Simulation summary

A defect pair of a substitutional Se atom and a substitutional Sn atom (Se_Si–Sn_Si) in diamond cubic silicon (charge 0, atom: Sn with 3 Si at 2.52 Å and 1 Se at 2.70 Å, part of the defect) was studied in PBEsol ΔSCF on r²SCAN geometries (remark: such values missed their lab check, which had only other elements; one k-point can split like atoms by about 0.3 eV), where its Sn 3d XPS chemical shift vs. Sn on the Si site (q = 0) equals 0.43 eV. Within r²SCAN ΔSCF, substitutional C on the O site (C_O) in rutile tin dioxide [P42/mnm] (charge +2, atom: Sn with 5 O at 2.00 to 2.08 Å, 2.2 Å from the defect) (remark: such values missed their lab check, which had only other elements) is found to have a Sn 3d core-electron binding energy shift (ΔCEBE) relative to the pristine lattice of 0.78 eV, an initial-state Sn 3d binding-energy shift with respect to the pristine crystal of 1.05 eV and a final-state term of the Sn 3d CLS (referenced to the defect-free bulk) of -0.27 eV. A H interstitial (H_i) in alpha-tin monoxide (charge +1, atom: Sn with 3 O at 2.12 to 2.19 Å, 4.1 Å from the defect) was studied in HSE06 ΔSCF on r²SCAN geometries (remark: such values missed their lab check, which had only other elements), where its Sn 3d core-electron binding energy shift (ΔCEBE) relative to the pristine lattice equals 0.28 eV. Within HSE06 ΔSCF on r²SCAN geometries, a defect pair of substitutional Sn on the Hf site and the O self-interstitial (Sn_Hf–O_i) in monoclinic hafnia [P21/c] (charge 0, on the O site with 3 Hf at 2.04 to 2.14 Å, atom: Sn with 7 O at 2.04 to 2.23 Å, part of the defect) (remark: such values missed their lab check, which had only other elements) is found to have a Sn 3d XPS chemical shift vs. Sn on the Hf site (q = 0) of 0.19 eV. B on Ge's site next to Sn on Ge's site in diamond-cubic Ge [Fd-3m] (at the measured lattice, charge -1, atom: Sn with 1 B at 2.30 Å and 3 Ge at 2.61 Å, part of the defect) was studied in r²SCAN ΔSCF (remark: such values missed their lab check, which had only other elements; one k-point can split like atoms by about 0.3 eV), where its Sn 3d XPS chemical shift vs. Sn on the Ge site (q = 0) equals -0.28 eV, its initial-state component of the Sn 3d XPS chemical shift, referenced to tin substituting for germanium in the 0 charge state equals -0.31 eV and its final-state contribution to the Sn 3d core-level shift relative to Sn on the Ge site in charge state 0 equals 0.03 eV. Within HSE06 ΔSCF on r²SCAN geometries, Sn on In's site next to a vacancy of In in InGaZnO4 [P2/m] (Ga and Zn ordered in rows, charge -2, on the In site with 6 O at 2.15 to 2.21 Å and the In site with 6 O at 2.17 to 2.23 Å, atom: Sn with 6 O at 1.99 to 2.19 Å, part of the defect) (remark: such values missed their lab check, which had only other elements) is found to have a Sn 3d XPS chemical shift vs. Sn on the Ga site (q = +1) of -1.49 eV. Within HSE06 ΔSCF on r²SCAN geometries, Sn on Si's site next to interstitial F in alpha-quartz SiO2 [P3221] (charge -1, atom: Sn with 4 O at 1.95 to 1.99 Å and 1 F at 1.99 Å, part of the defect) (remark: such values missed their lab check, which had only other elements) is found to have a Sn 3d XPS chemical shift vs. Sn on the Si site (q = 0) of -1.69 eV. Within PBEsol ΔSCF on r²SCAN geometries, Sn on C's site next to interstitial H in C [Fd-3m] (charge +1, atom: Sn with 7 C at 1.88 to 2.57 Å, part of the defect) (remark: such values missed their lab check, which had only other elements) is found to have a Sn 3d XPS chemical shift vs. Sn on the C site (q = 0) of 1.76 eV.